First-principles data

With r2SCAN+rVV10, we obtain for orthorhombic lithium mercury arsenide (LiHgAs) (Pnma, orthorhombic) a calculated energy gap of 0.0 eV. Calculations on monoclinic magnesium scandium selenide (Mg2Sc2Se5) (C2/m, monoclinic) with r2SCAN+rVV10 yield a calculated energy gap of 1.4 eV. With r2SCANh, we obtain for monoclinic Be4Ga2Ge3SiN10 (C2, monoclinic) a calculated energy gap of 4.5 eV. With r2SCAN meta-GGA, we obtain for hexagonal Th-Fe compound ThFe2 (P63/mmc, hexagonal) a calculated energy gap of 0.0 eV. With r2SCAN+U, we obtain for triclinic copper iron titanium oxide (Cu4FeTiO6) (P-1, triclinic) a calculated energy gap of 1.3 eV. Calculations on rhombohedral La3Th9Sb13Te3 (R3, rhombohedral) with r2SCAN+rVV10 yield a calculated energy gap of 0.3 eV. Calculations on NiHfSe4 (P2) with r2SCAN+rVV10 yield a calculated energy gap of 0.3 eV. When TiO2 (phase not stated) is measured, the band gap is 3.0 eV (bulk). Calculations on monoclinic titanium oxide (TiO2) (C2/c, monoclinic) with DD-r2SCANH yield a calculated energy gap of 6.4 eV. Calculations on triclinic KLaTaMoO6 (P1, triclinic) with HSE06 hybrid DFT yield a calculated energy gap of 1.7 eV. Calculations on hexagonal Cr3SiTe4 (P6/mmm, hexagonal) (no spin) with r2SCAN meta-GGA yield a calculated energy gap of 0.0 eV. With r2SCAN+rVV10, we obtain for tetragonal titanium tin oxide (Ti2SnO5) (I4mm, tetragonal) a calculated energy gap of 0.1 eV. Calculations on rhombohedral calcium scandium oxide (Ca3Sc2O6) (R-3c, rhombohedral) with HSE06 hybrid DFT yield a calculated energy gap of 5.1 eV.